First-principles data

RbNaS (P4/nmm), +1% uniaxial strain along [001] | HSE06@PBE | computed E$_{g}$: 3.4 eV
BaHfP2 (R-3m) | DFT-r2SCAN | average volume per atom: 25 Å^3/atom
Ti$_{4}$ZnCoN$_{2}$ (Amm2, orthorhombic), +1.2% biaxial strain in the (010) plane | PET-OMat-S (machine-learned potential) | strain energy: 3.594 meV atom⁻¹ | average in-plane normal stress (+ tensile, − compressive): 3.965 GPa
Ga2AlP2As (P3m1), +1.2% biaxial strain in the (0001) plane | PBEsol on HSE06 bands+SOC | 300 K electron mobility averaged over x, y and z: 432.8 cm²/(V s) | average electron mobility μ$_{e}$ parallel to the strain plane at room temperature: 617.3 cm²/(V s) | out-of-plane electron mobility at room temperature under in-plane strain: 63.59 cm²/(V s) | μ$_{h}$ (300 K, directional average): 276.4 cm²/(V s) | μ$_{p}$ (∥ strained plane, avg., 300 K): 158.1 cm²/(V s) | hole mobility μ$_{⊥}$ at room temperature (perpendicular to the strain plane): 513.0 cm²/(V s)